Relaxed structures from a DFT study of one impact of a neutral 50 eV Ar atom on amorphous SiO2 with 1.4 free OH per nm²; on a line that passes 1.65 Å from O 0.6 Å below the top and 1.90 Å from Si 1.2 Å below the top

They can include metastable forms, forms that only their symmetry keeps from distorting, and reference structures, such as a clean host or a free molecule. Many lattices were held, and may come from another functional. Learned potentials proposed many of the starting structures, and made any amorphous part.

A slab after an impact (16 H, 116 O and 58 Si atoms), relaxed in r2SCAN with the first 38 atoms held:
190
Lattice="11.8639 12.0409 0 -12.2324 12.0409 0 0 0 24" pbc="T T F"
H -5.553 8.504 2
H 6.495 8.504 2
H 1.397 2.37 2.221
H -0.609 11.547 2.235
H 1.212 14.411 2.221
H -6.341 16.294 2.189
H 5.707 16.294 2.189
H -0.793 23.588 2.235
O 0.269 11.59 2.618
O 0.085 23.631 2.618
O 0.771 2.226 2.933
O 0.587 14.267 2.933
O -4.071 15.686 3.092
O 7.977 15.686 3.092
H -1.415 4.226 3.212
H -1.599 16.267 3.212
Si -5.477 8.685 3.449
Si 6.571 8.685 3.449
Si -5.627 15.999 3.436
Si 6.421 15.999 3.436
O -4.856 10.182 3.744
O 7.192 10.182 3.744
Si -11.461 12.805 3.654
Si 0.587 12.805 3.654
H 2.94 4.14 3.884
H 2.756 16.181 3.884
Si -2.604 3.98 4.027
Si -2.789 16.021 4.027
O -4.499 7.546 4.092
O -6.972 8.57 4.086
O 5.076 8.57 4.086
O -6.291 14.709 4.147
O 5.757 14.709 4.147
O -4.683 19.587 4.092
O -9.996 12.446 4.21
O 2.052 12.446 4.21
O -5.744 17.223 4.481
O 6.304 17.223 4.481
O 8.956 12.044 4.634
O -3.241 12.123 4.664
O -0.63 12.801 4.679
O -0.356 0.816 4.759
O -2.979 5.369 4.812
O -3.167 17.416 4.826
O -2.336 2.607 4.862
O -2.518 14.667 4.858
Si -4.377 6.18 5.009
O 3.91 10.877 4.967
Si -4.581 18.226 5.014
Si -4.189 10.861 5.068
Si 7.892 10.875 5.053
O -8.254 10.737 5.155
Si -2.093 13.151 5.205
Si 10.004 13.15 5.231
Si 2.741 4.407 5.322
Si -7.809 9.195 5.347
Si 4.243 9.335 5.258
Si 2.681 16.304 5.345
O 2.839 8.575 5.437
Si -8.97 12.147 5.407
O 2.734 5.994 5.524
Si 3.074 12.167 5.454
O 2.487 17.899 5.451
Si -7.045 14.688 5.606
Si 5.108 14.656 5.642
O 2.639 20.465 5.606
O -7.858 13.265 5.694
O 4.202 13.315 5.756
O -3.288 9.789 5.921
O 8.743 9.784 5.961
O -5.455 11.347 6.015
O 6.688 11.484 5.991
O -8.115 15.835 5.951
O 4.119 15.897 5.974
O 1.435 3.736 6.055
O 1.509 15.524 6.198
Si 2.543 7.32 6.423
Si 2.395 19.113 6.475
O -4.58 6.409 6.593
O 5.148 9.254 6.62
O -4.846 18.421 6.599
O -6.914 9.032 6.708
O -5.901 14.914 6.728
O 6.349 14.88 6.668
O 2.215 11.935 6.823
O -9.951 12.045 6.785
O 10.254 13.037 6.814
O -1.86 13.083 6.792
O 1.067 7.493 7.004
O -0.432 5.527 7.064
O 0.932 19.018 7.2
Si 0.521 4.28 7.33
O -3.224 15.302 7.417
O -2.88 3.202 7.512
Si -3.096 9.617 7.541
O 3.73 7.279 7.56
Si 8.824 9.593 7.58
Si -5.219 11.666 7.6
Si 6.835 11.717 7.603
O -4.371 13.027 7.586
O 3.574 19.054 7.611
O 7.812 12.995 7.673
Si -4.671 14.612 7.706
Si 7.513 14.592 7.737
Si -1.963 14.313 7.828
O -0.587 15.161 7.829
Si 1.027 15.354 7.759
Si -1.648 2.194 7.904
O -0.226 2.952 7.965
Si -7.181 8.126 8.045
O -3.244 8.091 8.022
Si 4.799 8.409 7.977
O -3.468 20.087 8.032
Si -4.362 6.926 8.115
O -1.703 10.227 8.069
Si -4.705 19.016 8.103
O -4.345 10.442 8.181
O 7.54 10.372 8.176
Si -10.411 11.704 8.233
O -2.053 22.301 8.199
Si 0.535 6.539 8.267
Si 1.702 12.403 8.306
O 1.44 5.082 8.45
O 1.774 14.051 8.398
O -5.824 7.488 8.586
O 6.157 7.723 8.553
O -6.45 11.985 8.646
O 0.142 12.023 8.614
O 5.645 12.153 8.633
O 1.365 16.764 8.555
Si 0.776 18.287 8.655
O -11.885 11.835 8.75
O 4.195 9.458 9.035
O -3.941 5.85 9.247
O -0.807 6.71 9.246
O -7.775 9.072 9.224
O -9.323 11.201 9.224
O -2.355 13.631 9.232
O -5.082 14.937 9.217
O 7.077 15.031 9.212
O -4.372 17.871 9.211
Si -0.838 10.891 9.281
O 9.856 13.466 9.283
O -0.722 18.221 9.289
O 1.527 7.523 9.375
O 2.652 11.674 9.401
Si -1.145 22.796 9.429
O 1.559 19.369 9.625
O -0.141 21.611 9.897
O 0.079 9.795 9.983
Si 3.487 10.448 10.098
Si -8.458 10.146 10.188
Si -6.111 12.132 10.277
Si 5.953 12.22 10.276
Si -3.053 12.647 10.337
O -1.893 11.502 10.419
O -4.494 11.783 10.35
O 7.579 11.799 10.359
Si 9.019 12.627 10.404
Si 1.08 8.6 10.471
O 10.183 11.434 10.61
Si 0.872 20.509 10.573
H 0.872 4.904 10.713
Si -0.722 6.429 10.849
Si -4.867 14.694 10.802
Si 7.263 14.774 10.804
Si -4.139 17.715 10.83
Si -3.794 5.737 10.884
O -7.303 11.107 10.883
O 4.769 11.233 10.859
Si -0.973 18.235 10.924
O 2.443 9.489 10.959
O -6.152 13.611 11.021
O 5.976 13.705 11.017
O 2.201 21.43 11.046
O 0.045 5.034 11.211
O -2.569 18.061 11.171
O -3.549 13.866 11.346
O 8.561 13.898 11.344
O -2.275 6.149 11.352
O -4.674 16.226 11.351
O 7.501 16.289 11.369
O 0.117 7.719 11.52
O -0.178 19.613 11.488
O -4.816 6.78 11.609
H 6.305 6.789 11.587
O -0.262 16.947 11.616
O -4.961 18.845 11.647
H -4.388 7.516 12.068
H 0.546 17.107 12.124
